GGA-PBEsol gives an ordered substitutional alloy with Ga occupying 1/6 of the Al sites in AlN [P6$_3$mc, No. 186] (hexagonal wurtzite, P31m-symmetric Al$_5$GaN$_6$ simulation cell with no net charge) an average lattice constant a (per host unit cell) of 3.124 Å and a mean c lattice constant per host cell of 5.027 Å.